First-principles data

HfF4 (-111), reaction HfH2* + F* + H2(g) → HfH3* + HF(g) at a top Hf atom (originally bonded to 6 F), 1.78 nm² slab cell
functional: r2SCAN+rVV10
remark: not checked against measurements
reaction energy of ligand uptake: 2.08 eV

alpha-quartz GeO2 (P3121), Hf on Ge's site next to Hf on Ge's site, charge +1, spin 1/2, about C1 symmetry, nucleus: Ge with 4 O at 1.73 to 1.74 Å, 3.36 Å from the atom with the most spin
functional: HSE
remark: a lower, rearranged state exists
N↑ − N↓ in the atom's Voronoi cell: -0.001 electrons
p-orbital spin population in the atom's PAW sphere: -0.001 electrons

grain boundary diffusion of Zr along the Σ3(111)[1-10] symmetric tilt boundary of fcc Al
functional: GGA-PBEsol
remark: the same calculation in r2SCAN missed its lab check
Q along [1-10] (formation + migration): 1.95 eV
Q along [11-2] (formation + migration): 1.95 eV
activation energy in the easiest direction minus the bulk value: 0.00 eV
effective boundary activation energy with segregation, Q_gb + E_seg, minus the bulk activation energy (lowest-Q direction): -0.24 eV

Q³ α-cristobalite SiO2(101) surface (4.9 SiOH nm⁻²), band of the Si-O stretch of OH bonded to Ru and Si (one mode per cell) at the reacting site before the step O-Ru(EtCp)* + N2H4 → O-Ru(NHNH2)* + EtCpH (earlier: Ru(EtCp)(dmpd) binds at O-H and loses dmpd as Hdmpd; dmpd = 2,4-dimethylpentadienyl), 1.6 nm² per periodic cell
functional: r2SCAN+rVV10
remark: such values missed their lab check in r2SCAN+rVV10
harmonic vibrational wavenumber ν̃: 861 cm-1
harmonic wavenumber after deuteration (H → D): 857 cm-1

amorphous InGaZnO4 of low density (5.24 g/cm³), Ga atom (bonded to 4 O; 2.89 Å from the defect) at interstitial H (charge +1; as a hydroxyl; nearest metals Zn at 2.4 Å, Zn at 2.4 Å, Zn at 2.7 Å, In at 2.8 Å and Ga at 2.9 Å)
functional: r²SCAN
remark: such values missed their lab check; a learned potential made the glass; includes a lasting rearrangement of the glass
nuclear quadrupole coupling constant C_Q of ⁷¹Ga: 17.5 MHz
quadrupolar asymmetry parameter η_Q: 0.56

tetragonal BaO3Ti (001) (P4mm, tetragonal), tetragonal perovskite structure, 16.5 Å slab, relaxed in the 1×1 cell, cut between atomic planes 1.97 Å apart, with O outermost on one side and Ba on the other
functional: r²SCAN
remark: in r2SCAN the structure is unstable, or nearly so, even before it's strained; may depend on the slab's thickness
vacuum work function (on the side cut with O outermost): 6.3 eV
vacuum work function (on the side cut with Ba outermost): 1.5 eV

inverse spinel O4SnZn2 (P4_122, tetragonal), N interstitial defect, growth conditions chosen to minimise the dopant's formation energy, N chemical potential -1.03 eV referenced to the element
functional: r2SCAN with HSE06 band edges
remark: a lower state may be missing; not checked against measurements
formation energy at the VBM for charge state +2: 1.86 eV
formation energy at the VBM for charge state +1: 3.16 eV
formation energy at the VBM for charge state 0: 5.38 eV
formation energy at the VBM for charge state -1: 8.60 eV
defect formation energy E^f for a mid-gap Fermi level: 4.79 eV

the reaction Al(CH3)3* → Al(CH3)2* + CH3* on Al-terminated D023-ZrAl3(110)
functional: RPBE//rev-vdW-DF2
remark: this method puts whole depositions too far uphill
reaction energy with each species adsorbed separately: -0.11 eV

Si(100)-(2×1) with the dangling bond of each dimer atom saturated by H, band of the N-C stretch of CH2 bonded to C and N (mixed with the N-C stretch of CH3 bonded to N; one mode per cell) at the reacting site after the step Si-H* + Hf(NEtMe)4 → Si-NEtMe* + HfH(NEtMe)3, 1.2 nm² per periodic cell
functional: rev-vdW-DF2
remark: the product may have lower forms
harmonic vibrational wavenumber ν̃: 1153 cm-1

Rh (fcc) sigma-3 (112)[1-10] symmetric tilt grain boundary containing Hf, 1 solute atom per 0.71 nm²
functional: RPBE
remark: only its sign in r2SCAN was checked against measurements
change in Griffith work of interfacial separation per solute atom (Rice-Wang, negative if embrittling), solute kept at the site where cleavage finds it: 0.08 eV

4H-SiC (P63mc), vanadium (V, which isn't a vacancy) on Si's site next to interstitial H, 4H polytype, charge +1, spin 1/2, on the quasi-cubic site of Si, about C1 symmetry, nucleus: H with 1 C at 1.09 Å and 1 V at 1.85 Å, part of the defect, 1.85 Å from the atom with the most spin
functional: PBEsol on HSE06 geometries
isotropic ¹H HFCC a_iso: -3.96 MHz
axial component b of the ¹H hyperfine tensor (with A∥ = a + 2b): 11.5 MHz
N↑ − N↓ in the atom's Voronoi cell: 0.030 electrons

an As vacancy near the interface of pseudomorphic In0.5Al0.5As on In0.5Ga0.5As(001), 3.7 Å into the In0.5Ga0.5As from interface 1, at a site bonded to 2 Ga + 2 In
functional: HSE
remark: one site in one model; this method missed its lab check
isotropic 115In hyperfine parameter at the most spin-polarized atom in charge state +2: 446.7 MHz

hexagonal GaN, F interstitial defect next to P at the N position, total magnetization (μB): 1 for q = +2, 0 for q = +1, metastable minimum for q = +1
functional: HSE
remark: it has rearranged away from the named sites; one charge is never the lowest (negative U); such values missed their lab check
PL band width W(0 K) for electron capture by the +2 state: 0.33 eV
emission linewidth at 0 K for hole capture by the +1 charge state: 0.40 eV

a-In-Ga-O (cation ratio In:Ga = 2:1), O atom (bonded to 2 In and 1 Ga; 2.56 Å from the defect) at an O vacancy with one H 4.4 Å away (charge +1; as H on metal; the missing O was bonded to 1 In and 2 Ga; the metals nearest to the vacant site are Ga at 2.1 Å, Ga at 2.5 Å, In at 2.7 Å, In at 3.1 Å and Ga at 3.2 Å)
functional: HSE06 on r2SCAN geometries
remark: such values missed their lab check; a learned potential made the glass
oxygen-17 quadrupolar coupling C_Q: 4.98 MHz

c-BN, Mg at the B position next to C at the B position, ground-state configuration in each charge state
functional: HSE
remark: not checked against measurements
lowest principal value of the force dipole tensor at defect charge q = 0 (positive when it dilates the crystal): 19.2 eV
intermediate principal elastic dipole component, charge 0 (sign convention: positive = expansive): 20.6 eV
P_1 in the 0 charge state (elastic dipole principal values ordered P_1 ≥ P_2 ≥ P_3, positive for dilatation of the crystal): 24.2 eV

cubic CdTe, Ca at the Cd position, under the most favourable growth conditions for the dopant, Δμ_Ca = -2.79 eV and Δμ_Cd = 0 eV relative to the elemental phases
functional: r2SCAN+rVV10 with HSE06 band edges
remark: not checked against measurements
formation energy at the VBM for charge state +2: 1.50 eV
formation energy at the VBM for charge state 0: 0.93 eV
defect formation energy E^f for a mid-gap Fermi level: 0.93 eV

HCOOH adsorbed on Ru(10-15) precovered with 1.2 dmbd per nm², 1.69 nm² cell, dmbd: 2,3-dimethylbutadiene
functional: optB88-vdW//rev-vdW-DF2
remark: the same calculation in rev-vdW-DF2 missed its lab check on clean surfaces; an adsorbed state may be short-lived
ΔE_ads (negative for stable adsorption): -1.33 eV

transition state of the gas-phase silylation Ti(N(CH3)2)2Cl2 + Si2H6 → Ti(N(CH3)2)(SiH3)Cl2 + SiH3N(CH3)2, via the spin-singlet route
functional: ωB97X-D3(BJ)
forming Si–N bond length: 1.93 Å
forming-bond Si-N Mayer BO: 0.63

a-In-Ga-O (cation ratio In:Ga = 1:5), O vacancy (charge +1; the missing O was bonded to 1 In and 2 Ga; nearest metals Ga at 1.5 Å, Ga at 2.0 Å, In at 2.5 Å, Ga at 3.3 Å and Ga at 3.6 Å)
functional: HSE
remark: not checked against measurements; a learned potential made the glass
energy above the average of the two neighbouring charge states (positive values indicate a form that is never stable): 1.28 eV

(V_N + 2H) defect near the interface of Al2SiO5 with the GaN(0001) substrate, 1.5 Å from the Al2SiO5/Ga-face GaN(0001) interface (interface 1), on the GaN side
functional: HISS
remark: one site in one model; a metastable level in HSE06; the defect moves or rebonds away from this site; includes a wider rearrangement of the stack; the same calculation in HSE06 missed its lab check
E_t − E_v (+3/+2), GaN: 3.13 eV

alpha-Al2O3, F at the O position next to Cl at the O position, charge +1, spin 1/2, about C1 symmetry, nucleus: Al with 4 O at 1.77 to 2.01 Å and 1 Cl at 2.18 Å, 2.56 Å from the atom with the most spin
functional: HSE
remark: this charge is never the stable one; the isotropic part lacks core polarization
smallest-magnitude principal value of the ²⁷Al hyperfine tensor: 471 MHz
²⁷Al principal hyperfine constant A_ii (middle in magnitude): 472 MHz
largest-magnitude principal component of A(²⁷Al): 547 MHz

monoclinic HfO2 (P2_1/c, monoclinic), Li interstitial defect next to C at the O position, charge 0, spin 1/2, on the O site with 4 Hf at a mean 2.20 Å, about C1 symmetry, nucleus: O with 4 Hf at 2.12 to 2.28 Å, 2.72 Å from the atom with the most spin
functional: HSE
¹⁷O principal hyperfine coupling constant (smallest in magnitude): -8.34 MHz
¹⁷O HFC principal value A_ii (second largest in magnitude): -8.47 MHz
oxygen-17 hyperfine interaction tensor eigenvalue farthest from zero: -20.1 MHz
core-polarization contribution to the ¹⁷O isotropic hyperfine coupling constant: 2.91 MHz

free-standing (010) slab of polar orthorhombic (Pca21) Hf0.5Zr0.5O2 with 6 cation layers, polar axis c, Hf and Zr in alternate planes, 2×1 cell, bare, doped with 1 La for Hf and 1 interstitial H per 53 Å² cell, dopants in the outermost cation layer
functional: r2SCAN+rVV10
remark: not checked against measurements
energy of solution of hexagonal La2O3 with uptake of H2O and formation of monoclinic HfO2: -2.313 eV per La
change in vacuum-level discontinuity on dopant incorporation (surface near the dopants minus remote surface): -1.76 eV

cubic OsSi (Pm-3m, cubic), free-standing (110) slab, 1.46 nm thick,, number of atomic layers: 7, T: 300 K, transport axis: [1-10]
functional: RPBE on rescaled r2SCAN geometries
remark: not checked against measurements
width-normalized ballistic conductance: 8.09 G₀/nm
ballistic conductance per unit area: 0.426 ×10¹⁵ S/m²
area-normalized ballistic conductance relative to bulk: 0.887
bulk-normalized conductivity (CRTA, same τ as bulk): 0.460